Calculations on the recoil ejection of SiCl from the surface of Si0.5Ge0.5(100)-2×1:H (one per dimer atom) after H→Cl exchange at 1.6 per nm² (one run with SiCl recoiling as a unit at an initial 8.05 eV along the outward normal, bound to the surface by 3 Si–Ge bonds, its Si starting 1.94 Å below the uppermost atom, 1.22 nm² supercell at 0 K) with r²SCAN molecular dynamics yield a restoring force on SiCl at 128.97 fs of 0.67 eV/Å and a restoring force on SiCl at 166.37 fs of 0.40 eV/Å.